Crystal, Symmetry, System, Method, Result
AgCNO, Cmcm, -, rev-vdW-DF2, average volume per atom 16.0 Å3/atom
TaMn3, P3m1, "j: 1.2, double counting: fixed, bands: r2scan, kelvin: 600, wavelength: 5000", "r²SCAN+DMFT at 600 K with J = 1.2 eV and a fixed double counting, paramagnetic, from the conductivity under 0.5 eV", "ħω_p (DMFT, σ(ω) integrated from 0 to 0.5 eV) 3.92 eV"
Ge2Te3, C2, -, r²SCAN+D4, calculated energy gap 1.00 eV
(112)-oriented MnGaSn surface, I4/mmm, -, r2SCAN, E_surf 0.84 J m-2
Sn2OF5, C2/m, -, HSE06, calculated energy gap 3.32 eV
Zr2GeTe, R3m, -, r2SCAN, calculated density 7.00 g/cm^3; energy above the lowest-energy combination of other phases 23 meV atom⁻¹; cohesive energy of the solid 5.34 eV atom⁻¹; total density of states (TDOS) at EF 0.10 per eV per atom
BiGaTeO6, P312, "gap: HSE06, wavelength: 589, pitch: 265, height: 471", "Meep, on r²SCAN with the gap of HSE06", efficiency of one zone of a flat lens at a wavelength of 589 nm 66.3 %
Ta2V3Si, P63/mmc, -, "r²SCAN, from the Fermi surface", ⟨ħω_p⟩ 3.45 eV
(20-1)-oriented Nb2CuSi2 surface, C2/m, -, r²SCAN+rVV10, work function φ 4.53 eV
Mg2HgSe3, Cmc21, -, HSEsol, E_f -1.04 eV atom⁻¹
RbMoSbO6, Ima2, "temperature: 300, mass of: Rb, mass: 300.0", "Boltzmann equation in the hybrid HSE06, with Rb's mass set to 300", "⟨κl⟩ (300 K, BTE, HSE06, one element assigned a different mass) 1.96 W m⁻¹ K⁻¹; lattice thermal conductivity along the most conductive direction at 300 K from the Boltzmann transport equation (HSE06, atomic mass of one element changed) 2.54 W m⁻¹ K⁻¹; lowest directional κL at 300 K from the HSE06 phonon Boltzmann transport equation with one element's mass modified 1.39 W m⁻¹ K⁻¹; κL,max/κL,min at 300 K (HSE06 phonon BTE, mass of one element altered) 1.83; mean lattice thermal conductivity κl at 300 K from HSE06 Boltzmann transport, with all elements monoisotopic and one assigned a different mass 1.97 W m⁻¹ K⁻¹; HSE06-BTE average phonon linewidth normalized by frequency at 300 K with mass substitution on one element 2.35 %"
Mn2CoAl, F-43m, -, "r²SCAN+DMFT at 600 K with a fixed double counting, paramagnetic, with an assumed rate for phonons", ρ(T = 600 K) calculated within DMFT 489 μΩ-cm
Nb4As3, Cmcm, -, r²SCAN+rVV10, shear modulus 87 GPa; elastic modulus 225 GPa
In3Se2, R-3m, -, r²SCAN+rVV10, net magnetization 0.00 μ_B/atom
PrGeO, R-3m, -, the Wannier-Mott model (on r²SCAN's masses and permittivity), exciton binding energy in the hydrogenic Wannier model 0.0124 eV; a_exc (Wannier-Mott) 53.9 Å
Sc3NbP2, Pmc21, -, r2SCAN, bulk modulus B0 120 GPa
(11-23)-oriented Er2Fe3Al surface, R-3m, -, r2SCAN, work function φ 3.49 eV
Sr5Rh6O18, Im-3, -, r2SCAN, average volume per atom 13.7 Å3/atom
K3In4Bi4, C2/m, -, r²SCAN+rVV10, net magnetization 0.00 μ_B/atom
Li4Sn3V5O16, P1, -, r2SCAN, E_f -2.28 eV atom⁻¹
(100)-oriented Ta2NiAs surface, P21/m, non-spin-polarized, r²SCAN+rVV10, work function φ 4.45 eV
(100)-oriented Li3SbO4 surface, P2/c, -, r2SCAN, E_surf 0.82 J m-2
MnCu5, C2/m, -, r2SCAN, net magnetization 0.69 μ_B/atom
AgZnGaS3, I-42d, -, r2SCAN, average volume per atom 20.8 Å3/atom